Calculated properties

Q: What does PBE give for a neutral Mg-on-Zn antisite defect (site 5 of 5) in Mg1 O6 Zn5 in No. 156 (36-atom supercell)?
A: The calculated widest gap near the Fermi level is 1.093 eV and the calculated gap between filled and empty levels is 1.093 eV.

Task: estimate the HSE06 result for a S atom occupying a Sb lattice site (site 5 of 5) in Al4 In1 Sb5 in No. 8 (1 in every 15 substituted).
Answer: calculated widest gap near the Fermi level 0.516 eV and calculated gap between filled and empty levels 0.000 eV